Q: What does PBEsol ΔSCF on HSE06 geometries give for a Ga atom (bonded to 3 N at 1.99 to 2.02 Å; 0.0 Å from the defect's centre; 0.6 Å into the GaN from the interface) at a Ga dangling bond (backed by three N) (charge 0; spin moment 1 μB; 0.6 Å into the GaN from the interface) in a stack of SiO2 on (1-100) GaN (remark: atoms' shifts narrowly missed their lab check; one small model of the interface)?
A: The initial-state Ga 2p binding energy shift relative to the same atom in the defect-free structure is 0.23 eV and the final-state contribution to the Ga 2p core-level shift relative to the same atom without the defect is -0.11 eV.